According to rev-vdW-DF2, the reaction SiH3Cl* → SiH2Cl* + H* on Co/Si-terminated CoSi(100) precovered with 1.9 (EtCp) per nm² (1.56 nm² cell) has a Si-H distance in the transition state (breaking bond) of 2.60 Å, a magnitude of the transition state's imaginary frequency (rigid slab) of 460 cm-1, a net Bader charge on the adsorbate in the transition state of -0.38 e and a zero-point correction to the forward barrier of -0.07 eV.

At the binary-encounter-Bethe (BEB) theory on G0W0 levels//ωB97X-D3(BJ) level, gaseous SiMe(vinyl) (name: methyl(vinyl)silicon) (remark: not checked against measurements) shows an electron energy at the peak of the ionization cross section of 64 eV.

At the ωB97X-D3(BJ) level, the transition state of the gas-phase silylation Hf(N(CH3)2)4 + SiH2Cl2 → Hf(N(CH3)2)3(SiHCl2) + HN(CH3)2 (singlet path, step 1 of 2) shows a Hf-N distance (bond that the reaction breaks) of 2.18 Å, a Hf-N Mayer bond order (bond that the reaction breaks) of 0.65, a H-Si distance (bond that the reaction breaks) of 1.86 Å, a H-Si Mayer bond order (bond that the reaction breaks) of 0.76, a Hf-Si distance (bond that the reaction forms) of 4.28 Å and a Hf-Si Mayer bond order (bond that the reaction forms) of 0.04.

According to HSE06 + transition-state theory with a kT/h prefactor, a Ge dangling bond (backed by two Ge and one Si) near the interface of SiO2 on relaxed Si0.25Ge0.75(001) (0.5 Å into the Si0.25Ge0.75 from interface 2, total charge 0, reaction: Ge• + HCl → Ge-Cl + H) (remark: one path at one site in one model; the released atom ends up bonded, not free; an end point may not be fully relaxed; more than one step, with one saddle converged; not checked against measurements) has a log10 of the zero-point-corrected reverse rate per second (at 125 °C) of 0.2 and a log10 of the zero-point-corrected reverse rate per second (at 400 °C) of 5.6.

According to rev-vdW-DF2, a Si₃H₈ adsorbate on Si-terminated NbSi₂(10-12) bearing 9.1 Cl atoms nm⁻² (slab area 1.53 × 10⁻¹⁴ cm² per cell) (remark: the surface itself rearranges; an adsorbed state may be short-lived; it may split as it lands; the layer has a lower arrangement that the search missed; the search may have missed a lower arrangement of the layer; may include a further rebuilding of the surface) has a longest Si-H bond length within the adsorbate of 1.50 Å and a Si-Si bond length within the adsorbate of 2.35 Å.

According to transition-state theory with Eckart tunneling on ωB97M-V//ωB97X-D3(BJ), the gas-phase formation of Sn(PH₂)Cl₃ and HCl from SnCl₄ and PH₃ by protonolysis (remark: this method missed its lab check on rates) has a log10 of the reaction probability per collision (100 °C, high-pressure limit) of -20.3, a log10 of the reaction probability per collision (200 °C, high-pressure limit) of -16.8, a log10 of the reaction probability per collision (300 °C, high-pressure limit) of -14.4 and a log10 of the reaction probability per collision (400 °C, high-pressure limit) of -12.7.

At the r²SCAN+rVV10 on rescaled rev-vdW-DF2 geometries level, S substituting for one Ru atom at a depth of 2.1 Å in Al/Ru-terminated RuAl(110) (remark: the same calculation in rev-vdW-DF2 missed its lab check on pure metals; the slab may have a lower magnetic state) shows a substitution energy (S taken from gaseous H2S minus H2, Ru returned to solid Ru) of 1.10 eV and a segregation energy (from the like site 4.2 Å deep, negative if this site is favored) of -0.46 eV.

At the LAK on r²SCAN geometries level, an O atom (bonded to 1 In and 3 Zn at 1.98 to 2.12 Å) in indium zinc oxide (amorphous, 1 In per 3 Zn) (defect-free, melt-quenched sample 7) (remark: such values missed their lab check; a learned potential made the glass) shows a quadrupole coupling C_Q of ¹⁷O of 2.73 MHz.

According to LDA, tetragonal (P42/nmc) HfO2 with Y on 6.25% of the cation sites and compensating vacancies on 1.56% of the O sites (clamped to the polar phase's (001) plane at 0% biaxial strain, in its own lowest orientation, one quasi-random Hf30Y2O63 cell) (remark: the same calculation in r2SCAN+rVV10 missed its lab check; the tetragonal cell is distorted, and is tetragonal only on average) has an energy relative to the polar Pca21 film of 39.1 meV per formula unit.

At the r²SCAN with a full core hole level, an O atom (neighbours Ga at 1.83 Å (which has 4 O), In at 2.10 Å (6 O), In at 2.21 Å (6 O)) in In-Ga-Zn oxide (amorphous, 2:1:1 metal atomic ratio) (pristine, quenched model 5, 1 eV broadening, energies calibrated against the measured ZnO peak) (remark: such values missed their lab check; a learned potential made the glass) shows an onset of the O K-edge absorption (where the cross-section reaches 0.25 Mb) of 531.86 eV, a centroid of the O K-edge absorption (over 528 to 548 eV) of 538.33 eV, a peak energy of the O K-edge absorption (1st of 3 peaks) of 533.6 eV, a peak energy of the O K-edge absorption (2nd of 3 peaks) of 538.6 eV and a peak energy of the O K-edge absorption (3rd of 3 peaks) of 541.6 eV.

According to PW6B95-D3(BJ)//ωB97X-D3(BJ), the product-side complex on the gas-phase ligand-exchange pathway from Ti(CH₃)₃I + Al(CH₃)₃ to Ti(CH₃)₄ + Al(CH₃)₂I (multiplicity: singlet) (remark: not checked against measurements) has an enthalpy at 298 K relative to the separated reactants of -39.9 kJ/mol.

At the PBEsol on HSE06 geometries level, Y on Zr's site in HfZrO4 in Pc (polar orthorhombic phase, Hf and Zr in alternate (001) planes, charge 0, spin 1/2, about C1 symmetry, nucleus: Hf with 7 O at 2.05 to 2.21 Å, 2.16 Å from the atom with the most spin) (remark: a lower, rearranged state exists) shows a net spin on the atom (in its Voronoi cell) of -0.011 electrons.

At the r2SCAN level, Cl at the Σ19 (331)[1-10] symmetric tilt grain boundary in fcc Cu (taking the place of copper atoms, 3.59 solute atoms per square nanometre) (remark: the solute changed the boundary's structure) shows a shortest Cl-Cu distance of 2.35 Å, a shortest Cl-Cl distance of 2.53 Å, a Bader charge of the Cl solute of -0.52 e and an expansion normal to the boundary, relative to the clean one of 0.32 Å.

At the LDA on r²SCAN+rVV10 geometries level, a shorted metal-ferroelectric-metal structure of Pca2_1 HfO₂(111) with Ru(0001) as top and bottom electrodes (6 cation planes thick, hcp Ru strained to fit the film, abrupt single-domain model, polarization counted from cubic fluorite, with 1/2 F added for each outermost cation at its top interface, polarized toward the top interface) (remark: not checked against measurements) shows a shift of the top interface's electron barrier from the stoichiometric interface's of -0.06 eV.

According to rev-vdW-DF2, an ordered monolayer of the amine C10H6F17N (R-NH2 → RNH2*, R = 1H,1H,2H,2H-perfluorodecyl) on pristine GaN(10-10) (2.03 molecules/nm², 1 per cell) (remark: this kind of calculation missed its lab check; such changes were mostly too negative; protons moved, so the layer isn't quite the equation's product) has a change in work function on coating (the step in the vacuum level, with no band bending) of -0.32 eV.

At the HSE06 ΔSCF level, an O atom (bonded to 1 Si at 1.62 Å, 1 Hf at 2.07 Å and 1 Zr at 2.45 Å; 3.1 Å from the defect's centre; 0.1 Å into the orthorhombic Hf0.5Zr0.5O2 from the interface) at an O vacancy with added F (charge -1; 0.7 Å into the orthorhombic Hf0.5Zr0.5O2 from the interface) in a stack of orthorhombic-phase (100) Hf₀.₅Zr₀.₅O₂ on top of a-SiO₂ (remark: atoms' shifts narrowly missed their lab check; one small model of the interface; the alloy is an ordered stand-in) shows a core-level O 1s binding-energy shift (relative to the same atom without the defect) of -0.51 eV.

According to r2SCAN, vacancy-mediated migration of Si in MoC in P-6m2, No. 187 (at a Mo lattice site with a paired Mo vacancy, rich limits bounded by the pure elements or by spontaneously forming vacancies, no competing compounds included) (remark: this method missed its lab check; diffusion in real samples may be far faster) has an activation energy of diffusion with equilibrium vacancies (Mo-rich) of 7.89 eV and an activation energy of diffusion with equilibrium vacancies (C-rich) of 7.46 eV.

At the HSE06 level, an O vacancy near the HfO₂/In-terminated InP(001) interface (2.1 Å into the amorphous HfO2 from interface 1, the upper cation-terminated (001) face of InP against HfO2, at a site bonded to 3 Hf) (remark: one site in one model; the carrier is trapped on other atoms nearby) shows a net spin moment (charge state 0) of 0.00 μB and a shortest distance across the vacancy, Hf-Hf (charge state 0) of 3.58 Å.

According to r2SCAN, Pd on the Pb site in tetragonal perovskite PbTiO₃ has a distance from the Pd atom to its nearest neighbour, O (charge +1) of 1.92 Å, a displacement of the Pd atom from the lattice site (charge +1) of 1.20 Å, a distance from the Pd atom to its nearest neighbour, O (charge 0) of 2.00 Å, a displacement of the Pd atom from the lattice site (charge 0) of 1.44 Å, a distance from the Pd atom to its nearest neighbour, O (charge -2) of 2.09 Å and a displacement of the Pd atom from the lattice site (charge -2) of 1.47 Å.

At the LAK on r²SCAN geometries level, a Ga atom (with a share of the trapped electrons; neighbours O at 1.87, 1.88 and 1.96 Å; nearest metal Zn at 2.49 Å; 1.74 Å from the defect) at an O vacancy (charge 0; the missing O was bonded to 2 In, 1 Ga and 1 Zn; nearest metals Zn at 1.7 Å, Ga at 1.7 Å, In at 2.4 Å, In at 2.4 Å and Ga at 3.3 Å) in In-Ga-Zn oxide (amorphous, 4:1:1 metal atomic ratio) (remark: such values missed their lab check; a learned potential made the glass) shows a quadrupole coupling C_Q of ⁷¹Ga of 22.4 MHz and a field-gradient asymmetry η of 0.53.

According to r2SCAN, migration of the P interstitial in cubic Sc₂O₃ (path: the lowest for long-range travel, charge -1) (remark: a rival form or path lies close; not checked against measurements) has a lowest principal value of the saddle's elastic dipole less the ground state's orientation average (positive if it expands the crystal) of -7.5 eV, a middle principal value of the saddle's elastic dipole less the ground state's orientation average (positive if it expands the crystal) of 0.2 eV and a highest principal value of the saddle's elastic dipole less the ground state's orientation average (positive if it expands the crystal) of 15.2 eV.

At the rev-vdW-DF2 level, the reaction MoF6* → MoF5* + F* on Si-terminated tetragonal MoSi2(112) precovered with 3.2 N(CH3)2 per nm² (1.24 nm² cell) (remark: the saddle is mainly another motion than the bond's breaking) shows a Mo-F distance in the transition state (breaking bond) of 2.25 Å, a magnitude of the transition state's imaginary frequency (rigid slab) of 34 cm-1, a net Bader charge on the adsorbate in the transition state of -1.86 e and a zero-point correction to the forward barrier of 0.00 eV.

According to PBEsol on r²SCAN+rVV10 geometries, an unsupported (001) nanosheet comprising 6 cationic layers of m-HfO₂ (P21/c) ((2×1) surface supercell, unpassivated, 1 Nb_Hf + 1 N_O per 53 Å², dopants in the subsurface (second) cation layer) (remark: not checked against measurements) has a solution energy (taking up monoclinic NbON and giving off monoclinic HfO2) of 0.486 eV per Nb and a change on doping in the vacuum-level step (face near the dopants minus far face) of -0.14 eV.

According to RPBE, Cl substituting for Si at the coincidence interface of B20 CoSi(001) with TiN(001) (1 solute per 0.77 nm², 4:9 surface unit cell match, twist angle 0°, TiN strain -2.4% and -2.4%) (remark: not checked against measurements; an idealized interface, with no sites tried inside the TiN; the interface was relaxed in a higher electronic state) has a segregation energy from a substitutional site in bulk CoSi (negative if bound) (most stable site) of -2.89 eV.